| formula | case | functional | remark | core-level N 1s binding energy (from the vacuum level of the adsorbate-free surface, calibrated to one measured line) [eV] |
|---|---|---|---|---|
| amorphous InGaZnO₄ surface with OH at an areal density of 6.9 nm⁻² | N atom (bonded to H and 2 C, and to Ga of the surface; donating an H bond to O) of intact adsorbed HNMe2, coverage 0.86 × 10¹⁴ cm⁻² | PBEsol ΔSCF on r²SCAN+rVV10 geometries | its lab check passed, but had no case like this; one small patch, and a learned potential made the glass; the surface is metastable, as it has a lower form | 405.03 |